* reaction Rh(acac)3(g) + 9 NH3(g) → Rh(s) + 9 HCN(g) + 6 CO(g) + 39/2 H2(g), acac: acetylacetonate: RPBE//rev-vdW-DF2 (remark: this method missed its lab check, putting depositions too far uphill) electronic reaction energy 25.46 eV, reaction free energy with each gas at 1 bar (200 °C) 4.39 eV, reaction free energy with each gas at 1 bar (300 °C) 1.01 eV, reaction free energy with each gas at 1 bar (400 °C) -2.40 eV
* reaction Mo((CH3)3CN)2(N(CH3)2)2(g) + 12 H2O(g) → Mo(s) + 12 CO(g) + 27 H2(g) + 2 N2(g): optB88-vdW//rev-vdW-DF2 (remark: this method missed its lab check, putting depositions too far uphill) electronic reaction energy 24.55 eV, reaction free energy with each gas at 1 bar (200 °C) 1.33 eV, reaction free energy with each gas at 1 bar (300 °C) -2.28 eV, reaction free energy with each gas at 1 bar (400 °C) -5.95 eV
* the reaction IrF6(g) + 3 chd(g) → Ir(s) + 3 C6H6(g) + 6 HF(g), chd: 1,3-cyclohexadiene: rev-vdW-DF2 (remark: this method missed its lab check, putting depositions too far uphill) electronic reaction energy -6.56 eV, reaction free energy with each gas at 1 bar (200 °C) -9.97 eV, reaction free energy with each gas at 1 bar (300 °C) -10.63 eV, reaction free energy with each gas at 1 bar (400 °C) -11.30 eV
* reaction Ta(CH3)3Cl2(g) + 2 SiCl4(g) + 13/2 H2(g) → TaSi2(s) + 3 CH4(g) + 10 HCl(g): r2SCAN+rVV10//rev-vdW-DF2 (remark: this method missed its lab check, putting depositions too far uphill) electronic reaction energy 4.06 eV, reaction free energy with each gas at 1 bar (200 °C) 1.98 eV, reaction free energy with each gas at 1 bar (300 °C) 1.49 eV, reaction free energy with each gas at 1 bar (400 °C) 1.02 eV
* reaction Ru(acac)3(g) + 9/2 N2H4(g) → Ru(s) + 9 HCN(g) + 6 CO(g) + 15 H2(g), acac: acetylacetonate: RPBE//rev-vdW-DF2 (remark: this method missed its lab check, putting depositions too far uphill) electronic reaction energy 16.09 eV, reaction free energy with each gas at 1 bar (200 °C) -4.74 eV, reaction free energy with each gas at 1 bar (300 °C) -8.19 eV, reaction free energy with each gas at 1 bar (400 °C) -11.67 eV
* reaction 2 Ni(PF3)4(g) + SiH3N(CH3)2(g) → Ni2Si(s) + 8 PF3(g) + CH3NCH2(g) + 2 H2(g): r2SCAN+rVV10//rev-vdW-DF2 (remark: this method missed its lab check, putting depositions too far uphill) electronic reaction energy 5.14 eV, reaction free energy with each gas at 1 bar (200 °C) -1.26 eV, reaction free energy with each gas at 1 bar (300 °C) -2.43 eV, reaction free energy with each gas at 1 bar (400 °C) -3.59 eV
* reaction 3 Ir(s) + SiH4(g) → Ir3Si(s) + 2 H2(g): RPBE//rev-vdW-DF2 (remark: not checked against measurements) electronic reaction energy -1.46 eV, reaction free energy with each gas at 1 bar (200 °C) -1.98 eV, reaction free energy with each gas at 1 bar (300 °C) -2.08 eV, reaction free energy with each gas at 1 bar (400 °C) -2.18 eV
* the reaction 3 Ir(CH2CHCH2)(CO)3(g) + 5/2 Si2H6(g) → Ir3Si5(s) + 3 CH3CHCH2(g) + 9 CO(g) + 6 H2(g): r2SCAN+rVV10//rev-vdW-DF2 (remark: this method missed its lab check, putting depositions too far uphill) electronic reaction energy -2.01 eV, reaction free energy with each gas at 1 bar (200 °C) -9.96 eV, reaction free energy with each gas at 1 bar (300 °C) -11.50 eV, reaction free energy with each gas at 1 bar (400 °C) -13.03 eV
* overall reaction PtF6(g) + (5/4) Si2H6(g) = PtSi(s) + (3/2) SiF4(g) + (15/4) H2(g): RPBE//rev-vdW-DF2 (remark: this method missed its lab check, putting depositions too far uphill) electronic reaction energy -16.96 eV, reaction free energy with each gas at 1 bar (200 °C) -18.43 eV, reaction free energy with each gas at 1 bar (300 °C) -18.71 eV, reaction free energy with each gas at 1 bar (400 °C) -19.00 eV
* MoSi2 deposition via Mo(CO)6(g) + Si2H6(g) → MoSi2(s) + 6 CO(g) + 3 H2(g): optB88-vdW//rev-vdW-DF2 (remark: this method missed its lab check, putting depositions too far uphill) electronic reaction energy 3.56 eV, reaction free energy with each gas at 1 bar (200 °C) -1.15 eV, reaction free energy with each gas at 1 bar (300 °C) -2.03 eV, reaction free energy with each gas at 1 bar (400 °C) -2.92 eV
* reaction Rh(acac)(CO)2(g) + AlI3(g) + 1/2 H2(g) → RhAl(s) + CH3CCC(CH3)O(g) + 2 CO(g) + 3/2 I2(g) + H2O(g), acac: acetylacetonate: r2SCAN+rVV10//rev-vdW-DF2 (remark: this method missed its lab check, putting depositions too far uphill) electronic reaction energy 4.14 eV, reaction free energy with each gas at 1 bar (200 °C) 1.80 eV, reaction free energy with each gas at 1 bar (300 °C) 1.34 eV, reaction free energy with each gas at 1 bar (400 °C) 0.88 eV
* reaction Ni(CH2CHCH2)2(g) + 6 SiH2I2(g) → NiSi2(s) + 4 SiHI3(g) + 2 CH3CHCH2(g) + 3 H2(g): r2SCAN+rVV10//rev-vdW-DF2 (remark: this method missed its lab check, putting depositions too far uphill) electronic reaction energy -3.15 eV, reaction free energy with each gas at 1 bar (200 °C) -4.02 eV, reaction free energy with each gas at 1 bar (300 °C) -4.22 eV, reaction free energy with each gas at 1 bar (400 °C) -4.42 eV
* reaction Co(CO)3(NO)(g) + 9/4 SiH3Cl(g) → CoSi2(s) + 1/4 SiCl2(g) + 3 CO(g) + 7/4 HCl(g) + NH3(g) + H2O(g): r2SCAN+rVV10//rev-vdW-DF2 (remark: this method missed its lab check, putting depositions too far uphill) electronic reaction energy -0.67 eV, reaction free energy with each gas at 1 bar (200 °C) -2.75 eV, reaction free energy with each gas at 1 bar (300 °C) -3.22 eV, reaction free energy with each gas at 1 bar (400 °C) -3.69 eV
* the reaction 2 Ru(chd)(CO)3(g) + Si3H8(g) → Ru2Si3(s) + 2 C6H6(g) + 6 CO(g) + 6 H2(g), chd: 1,3-cyclohexadiene: rev-vdW-DF2 (remark: this method missed its lab check, putting depositions too far uphill) electronic reaction energy 1.45 eV, reaction free energy with each gas at 1 bar (200 °C) -6.07 eV, reaction free energy with each gas at 1 bar (300 °C) -7.43 eV, reaction free energy with each gas at 1 bar (400 °C) -8.79 eV
* the reaction 2 CoAl(s) + Co(CH2CHCH2)(CO)3(g) → Al2O3(s) + 3 Co(s) + 19/4 C(s) + 5/4 CH4(g): rev-vdW-DF2 (remark: this method missed its lab check, putting depositions too far uphill) electronic reaction energy -10.72 eV, reaction free energy with each gas at 1 bar (200 °C) -10.01 eV, reaction free energy with each gas at 1 bar (300 °C) -9.86 eV, reaction free energy with each gas at 1 bar (400 °C) -9.70 eV
* reaction 13/15 Al3Ta(s) + TaI5(g) → 14/15 Ta2Al(s) + 5/3 AlI3(s): r2SCAN+rVV10//rev-vdW-DF2 (remark: this method missed its lab check, putting depositions too far uphill) electronic reaction energy -2.68 eV, reaction free energy with each gas at 1 bar (200 °C) -1.86 eV, reaction free energy with each gas at 1 bar (300 °C) -1.71 eV, reaction free energy with each gas at 1 bar (400 °C) -1.56 eV
* reaction Ni(tmeda)Cl2(g) + 2 SiH2I2(g) → NiSi(s) + tmeda(g) + SiCl2(g) + 2 H2(g) + 2 I2(g), tmeda: tetramethylethylenediamine: r2SCAN+rVV10//rev-vdW-DF2 (remark: this method missed its lab check, putting depositions too far uphill) electronic reaction energy 3.35 eV, reaction free energy with each gas at 1 bar (200 °C) 1.21 eV, reaction free energy with each gas at 1 bar (300 °C) 0.82 eV, reaction free energy with each gas at 1 bar (400 °C) 0.43 eV
* the reaction Ti(CH3CH(CH3)O)4(g) + 4 SiHCl3(g) → TiSi2(s) + 2 SiCl4(g) + 4 CH3C(CH3)O(g) + 2 H2(g) + 4 HCl(g): optB88-vdW//rev-vdW-DF2 (remark: this method missed its lab check, putting depositions too far uphill) electronic reaction energy 9.22 eV, reaction free energy with each gas at 1 bar (200 °C) 3.69 eV, reaction free energy with each gas at 1 bar (300 °C) 2.70 eV, reaction free energy with each gas at 1 bar (400 °C) 1.71 eV
* reaction 60/13 Al3Ta(s) + [Al(N(CH3)2)3]2(g) → 32/13 Al4C3(s) + 6 AlN(s) + 60/13 TaC(s) + 18 H2(g): rev-vdW-DF2 (remark: this method missed its lab check, putting depositions too far uphill) electronic reaction energy -13.17 eV, reaction free energy with each gas at 1 bar (200 °C) -26.23 eV, reaction free energy with each gas at 1 bar (300 °C) -28.09 eV, reaction free energy with each gas at 1 bar (400 °C) -29.99 eV
* the reaction NbBr5(g) + 2 SiCl4(g) + 13/2 H2(g) → NbSi2(s) + 5 HBr(g) + 8 HCl(g): RPBE//rev-vdW-DF2 (remark: this method missed its lab check, putting depositions too far uphill) electronic reaction energy 7.33 eV, reaction free energy with each gas at 1 bar (200 °C) 4.60 eV, reaction free energy with each gas at 1 bar (300 °C) 4.04 eV, reaction free energy with each gas at 1 bar (400 °C) 3.50 eV
* reaction Ir(C2H4)2Cp(g) + AlCl3(g) + 2 H2(g) → IrAl(s) + CpH(g) + 2 C2H4(g) + 3 HCl(g): r2SCAN+rVV10//rev-vdW-DF2 (remark: this method missed its lab check, putting depositions too far uphill) electronic reaction energy 1.14 eV, reaction free energy with each gas at 1 bar (200 °C) -0.40 eV, reaction free energy with each gas at 1 bar (300 °C) -0.72 eV, reaction free energy with each gas at 1 bar (400 °C) -1.03 eV